{"formula": "O vacancy near the (1-100)-oriented 4H-SiC/SiO2 interface", "case": "3.1 Å deep in the a-SiO2 layer measured from interface 1, bonded to 2 Si", "xc": "TASK", "remark": "one site in one model; shallow levels aren't counted", "stable net charge throughout the forbidden gap of the 4H polytype of SiC [e]": 0.00}